crystal; system; theory; remark; common logarithm of the forward reaction rate coefficient (per second, from the adsorbed state) at 250 °C
amorphous SiO₂ surface bearing 4.1 OH groups per nm²; "reaction O-[C3H9Si]* + InCp → O-In* + [C3H9Si]C5H5 (InCp = (cyclopentadienyl)indium) at a full inhibitor layer of (dimethylamino)trimethylsilane (bound by SiMe3(NMe2) + H* → SiC3H9* + C2H7N; 2.8 per nm²), cell footprint 1.45 nm², gas pressure set to 10 Pa"; transition-state theory on rev-vdW-DF2//r2SCAN+rVV10; "not checked against measurements; one patch of a glass that a learned potential made; the slab has a lower form; with estimated vibrations"; -9.9
amorphous Si3N4 with 4.3 NH2 and 4.3 NH per nm²; "reaction [C2H3O2]* + Ru(EtCp)2 → EtCp* + [C2H3O2]Ru(EtCp) (Ru(EtCp)2 = bis(ethylcyclopentadienyl)ruthenium) at a full inhibitor layer of acetic acid (bound by AcOH + NH2* → C2H3O2* + NH3; 4.3 per nm²), 1.16 nm² cell, gas at 10 Pa"; transition-state theory on ωB97M-V//r2SCAN+rVV10; "not checked against measurements; from a constrained structure, not a true saddle; its edge-sharing tetrahedra may be unusually reactive; one patch of a glass that a learned potential made; the slab has a lower form; with estimated vibrations"; -44.3
amorphous HfO₂ surface bearing 6.7 OH groups per nm²; "reaction [C5H7O2]* + Hf(NEtMe)4 → NEtMe* + [C5H7O2]Hf(NEtMe)3* (Hf(NEtMe)4 = tetrakis(ethylmethylamido)hafnium) at a full inhibitor layer of acetylacetone (enol) (bound by Hacac + OH* → C5H7O2* + H2O; 3.3 per nm²), less one molecule per cell,, cell footprint 1.19 nm², gas pressure set to 10 Pa"; transition-state theory on rev-vdW-DF2//r2SCAN+rVV10; "not checked against measurements; crowded by its periodic images; from a constrained structure, not a true saddle; one patch of a glass that a learned potential made; with estimated vibrations"; -16.0
amorphous Al₂O₃ surface bearing 7.2 OH groups per nm²; reaction O-H* + MoCp2H2 → O-MoH(C5H5)2* + H2 (MoCp2H2 = bis(cyclopentadienyl)dihydridomolybdenum), cell footprint 1.11 nm², gas pressure set to 10 Pa; transition-state theory on rev-vdW-DF2//r2SCAN+rVV10; "this method missed its lab check on sticking probabilities; one patch of a glass that a learned potential made; the slab has a lower form; with estimated vibrations"; -9.5